Computed values

InGaAs2, recoiling Ga atom, CuAu-ordered zinc blende structure, bonded to 4 As, 144-atom cell at 0 K, kicked along [0.79 -1 -0.08], 30° from pointing at a bonded neighbour, on a line that passes 0.6 Å from the Ga atom 4.1 Å ahead, one trajectory after a recoil of 13.1 eV; r2SCAN molecular dynamics; PKA kinetic energy at t = 6.77 fs: 12.29 eV; PKA kinetic energy at t = 8.7 fs: 11.71 eV; PKA kinetic energy at t = 12.72 fs: 9.96 eV; PKA kinetic energy at t = 17.13 fs: 7.68 eV; PKA kinetic energy at t = 27.78 fs: 5.56 eV; PKA kinetic energy at t = 39.45 fs: 4.94 eV
BN (F-43m, no. 216), B knock-on, bonded to 4 N, 184-atom cell at 0 K, kicked along [-1 1 0.2], 43° from pointing at a bonded neighbour, on a line that passes 0.3 Å from the B atom 2.5 Å ahead, one trajectory after a recoil of 117 eV; r2SCAN molecular dynamics; PKA kinetic energy at t = 1.98 fs: 106.86 eV; PKA kinetic energy at t = 2.99 fs: 99.86 eV; PKA kinetic energy at t = 4.59 fs: 68.05 eV; PKA kinetic energy at t = 6.85 fs: 51.79 eV; PKA kinetic energy at t = 10.2 fs: 46.50 eV; PKA kinetic energy at t = 15.04 fs: 0.77 eV